Calculated properties

La3CoAl (space group C2/m); DFT (r2SCAN); imaginary part of the dielectric constant due to interband transitions at 0.5 eV: 77; imaginary part of the dielectric constant due to interband transitions at 0.75 eV: 52; imaginary part of the dielectric constant due to interband transitions at 1 eV: 36; imaginary part of the dielectric constant due to interband transitions at 1.25 eV: 33; imaginary part of the dielectric constant due to interband transitions at 1.5 eV: 29; imaginary part of the dielectric constant due to interband transitions at 2 eV: 23